{"compound": "BN", "space_group": "Fmm2", "method": "r2SCAN+D4", "net magnetic moment μ [μ_B/atom]": 0.00}